When the SiH3N(CH3)2/Mo(111) adsorption system is calculated with detailed balance with unit sticking on r2SCAN+rVV10//rev-vdW-DF2 (remark: the same calculation in rev-vdW-DF2 missed its lab check on binding energies; some starts fell apart, so it may be short-lived), the log10 k_des (s⁻¹) at 200 °C is -9.3, the log10 k_des (s⁻¹) at 300 °C is -4.5 and the log10 k_des (s⁻¹) at 400 °C is -1.3.
When the CH4/Ru(10-15) adsorption system is calculated with detailed balance with unit sticking on rev-vdW-DF2 (remark: this method missed its lab check on binding energies), the log10 k_des (s⁻¹) at 200 °C is 10.8, the log10 k_des (s⁻¹) at 300 °C is 11.3 and the log10 k_des (s⁻¹) at 400 °C is 11.5.
We ran detailed balance with unit sticking on rev-vdW-DF2 on Hhfac adsorbed on Rh(111) (Hhfac: hexafluoroacetylacetone (enol)) (remark: this method missed its lab check on binding energies) and found that its log10 k_des (s⁻¹) at 200 °C is -0.7, its log10 k_des (s⁻¹) at 300 °C is 2.8 and its log10 k_des (s⁻¹) at 400 °C is 5.2.
We ran detailed balance with unit sticking on rev-vdW-DF2 on MoOBr4 adsorbed on Mo/Si-terminated tetragonal MoSi2(110) (remark: this method missed its lab check on binding energies) and found that its log10 k_des (s⁻¹) at 200 °C is -40.6, its log10 k_des (s⁻¹) at 300 °C is -30.5 and its log10 k_des (s⁻¹) at 400 °C is -23.3.